Simulation summary

B3P2N (space group Cmc21)
functional: PBEsol
B0: 214 GPa

Ti3CN2 (space group Cmmm)
functional: PET-MAD-S 1.6 (machine-learned potential)
B0: 252 GPa

ordered LaAl0.5Ga0.5O3 (space group R-3)
functional: PBE
B0: 171 GPa

WGeSi (space group I4mm)
functional: PET-OMat-S (machine-learned potential)
B0: 188 GPa

TaMoGe2Si2 (space group I4_1md)
functional: MACE-MPA-0 (machine-learned potential)
B0: 180 GPa

IrCo2Ag (space group Pmmm)
functional: PBEsol
B0: 182 GPa

BaCa2PbO (space group P4/mmm)
functional: MACE-MPA-0 (machine-learned potential)
B0: 44 GPa

ordered W0.5Mo0.5SSe (space group Pm)
functional: PBE+D3(BJ)
B0: 61 GPa

Ga4Al2As3P3 (space group P1)
functional: MACE-MPA-0 (machine-learned potential)
B0: 81 GPa

ordered VMo4Ge1.5Si1.5 (space group C2)
functional: PET-OMat-S (machine-learned potential)
B0: 216 GPa

Hf3S5Se (space group R3)
functional: PBE+D3(BJ)
B0: 39 GPa

Na2BaMgPNO8 (space group P3)
functional: MACE-MPA-0+D3(BJ) (machine-learned potential)
B0: 73 GPa

ordered PbS0.8Te0.1Se0.1 (space group P-1)
functional: PET-OMat-S (machine-learned potential)
B0: 47 GPa

Hf2Ti2CN (space group Pm)
functional: PET-OMAD-S (machine-learned potential)
B0: 181 GPa

In3Al2GaAs3Sb3 (space group P31m)
functional: PET-OMat-S (machine-learned potential)
B0: 44 GPa

Ga5AlSb6 (space group C222)
functional: MACE-MPA-0+D3(BJ) (machine-learned potential)
B0: 56 GPa

ordered Sn0.125Si0.375Ge0.5 (space group P-43m)
functional: PET-OMat-S (machine-learned potential)
B0: 63 GPa

ordered GaIn0.5Al0.5O3 (space group Cm)
functional: MACE-MPA-0 (machine-learned potential)
B0: 141 GPa

V2FeCoPd6Ni6 (space group I-42m)
functional: MACE-MPA-0 (machine-learned potential)
B0: 194 GPa

TaNb3 (space group Fm-3m)
functional: PBE
B0: 177 GPa

In2GaAlSb4 (space group Cm)
functional: PET-OMAD-S+D3(BJ) (machine-learned potential)
B0: 50 GPa

ordered Si1.5Ge0.5C (space group C2)
functional: PBEsol
B0: 151 GPa

Al2InGaTeSe3 (space group Cm)
functional: PBE+D3(BJ)
B0: 28 GPa

zinc-blende InAs (space group F-43m)
functional: PBEsol
B0: 56 GPa
measured: bulk modulus = 60 GPa (zincblende)

Na3Ag2F5 (space group Immm)
functional: SevenNet-0 (machine-learned potential)
B0: 43 GPa

Si7C (space group P-43m)
functional: MEAM (force field)
B0: 109 GPa

Cs2Al2S3O (space group R-3m)
functional: PBE
B0: 44 GPa

MnFeNi2 (space group I-4m2)
functional: MACE-MPA-0 (machine-learned potential)
B0: 159 GPa

Lu4Pt2CoNiSb4 (space group R3m)
functional: MACE-MPA-0 (machine-learned potential)
B0: 108 GPa

TiHfCN (space group P4/mmm)
functional: PBE
B0: 258 GPa

ordered InAs0.25P0.75 (space group P-43m)
functional: PBEsol
B0: 64 GPa

Ta4Nb4SiCN4 (space group C222)
functional: MACE-MPA-0 (machine-learned potential)
B0: 260 GPa